Calculated properties

At the DFT (r2SCAN) level, an O atom (bonded to 4 Zn; to 3 Zn without the defect; 3.94 Å from the defect) at an O vacancy with one H 4.2 Å away (charge -1; as H on metal; the missing O was bonded to 2 In and 2 Zn; the metals nearest to the vacant site are In at 1.6 Å, Zn at 2.0 Å, Zn at 2.5 Å, In at 3.1 Å and Zn at 3.3 Å) in amorphous In-Zn-O with In:Zn = 1:2 (remark: such values missed their lab check; a learned potential made the glass; it may ionize in a larger cell; metals trap two of the electrons, and in HSE06 such forms are almost never as stable as charge +1) shows a quadrupole coupling C_Q of ¹⁷O of 3.51 MHz and a field-gradient asymmetry η of 0.38.
According to DFT (r2SCAN), an O atom (bonded to 3 In and 1 Ga; 3.83 Å from the defect) at an O vacancy (charge +2; the missing O was bonded to 3 In; nearest metals In at 2.3 Å, In at 2.6 Å, Ga at 2.9 Å, In at 3.3 Å and Ga at 3.4 Å) in amorphous In-Ga-O with In:Ga = 2:1 (remark: such values missed their lab check; a learned potential made the glass; the sign means little, as η is near 1) has a quadrupole coupling C_Q of ¹⁷O of -2.24 MHz and a field-gradient asymmetry η of 0.95.
At the DFT (r2SCAN) level, an O atom (bonded to 1 In and 2 Ga; 3.06 Å from the defect) at an O vacancy holding one H (charge -1; as H on metal; the missing O was bonded to 2 In and 1 Ga; nearest metals In at 1.6 Å, Ga at 1.8 Å, In at 2.5 Å, Ga at 3.1 Å and Ga at 3.3 Å) in amorphous In-Ga-O with In:Ga = 1:2 (remark: such values missed their lab check; a learned potential made the glass; metals trap two of the electrons, and in HSE06 such forms are almost never as stable as charge +1) shows a quadrupole coupling C_Q of ¹⁷O of 5.45 MHz and a field-gradient asymmetry η of 0.31.
At the DFT (r2SCAN) level, an O atom (bonded to 4 In; 3.14 Å from the defect) at an O vacancy (charge 0; the missing O was bonded to 1 In and 2 Zn; nearest metals Zn at 1.6 Å, Zn at 1.6 Å, In at 1.8 Å, In at 3.1 Å and In at 3.6 Å) in amorphous In-Zn oxide (In:Zn = 5:1) (remark: such values missed their lab check; a learned potential made the glass; the sign means little, as η is near 1) shows a quadrupole coupling C_Q of ¹⁷O of 1.57 MHz and a field-gradient asymmetry η of 0.98.
At the HSE06 on r²SCAN geometries level, an O atom (bonded to 2 In and 1 Ga; 3.35 Å from the defect) at an O vacancy (charge 0; the missing O was bonded to 1 In and 2 Ga; nearest metals In at 1.5 Å, Ga at 1.8 Å, Ga at 2.5 Å, Ga at 3.0 Å and Ga at 3.6 Å) in amorphous In-Ga-O with In:Ga = 1:1 (remark: such values missed their lab check; a learned potential made the glass) shows a quadrupole coupling C_Q of ¹⁷O of 4.40 MHz.
According to DFT (r2SCAN), an O atom (bonded to 2 In, 1 Ga and 1 Zn at 1.96 to 2.18 Å) in amorphous phase of In-Ga-Zn-O with 1:1:2 cation stoichiometry (defect-free, quenched sample 7) (remark: such values missed their lab check; a learned potential made the glass) has a quadrupole coupling C_Q of ¹⁷O of 3.22 MHz and a field-gradient asymmetry η of 0.12.
According to LAK on r²SCAN geometries, an O atom (bonded to 1 In and 3 Zn; 3.87 Å from the defect) at interstitial H (charge -1; as a hydroxyl; nearest metals Zn at 2.5 Å, In at 2.6 Å, Zn at 2.9 Å, In at 2.9 Å and Zn at 3.4 Å) in amorphous phase of In-Ga-Zn-O with 1:1:4 cation stoichiometry (remark: such values missed their lab check; a learned potential made the glass; metals trap two of the electrons, and in HSE06 such forms are almost never as stable as charge +1; includes a lasting rearrangement of the glass) has a quadrupole coupling C_Q of ¹⁷O of -2.94 MHz.
At the LAK on r²SCAN geometries level, an O atom (bonded to 2 In and 1 Zn; to 2 In, 1 Ga and 1 Zn without the defect; 2.61 Å from the defect) at an O vacancy with one H 3.4 Å away (charge -1; as H on metal; the missing O was bonded to 2 In, 1 Ga and 1 Zn; the metals nearest to the vacant site are In at 1.5 Å, In at 1.8 Å, In at 2.6 Å, In at 2.8 Å and Ga at 3.4 Å) in amorphous phase of In-Ga-Zn-O with 2:3:1 cation stoichiometry (remark: such values missed their lab check; a learned potential made the glass; metals trap two of the electrons, and in HSE06 such forms are almost never as stable as charge +1) shows a quadrupole coupling C_Q of ¹⁷O of 4.25 MHz.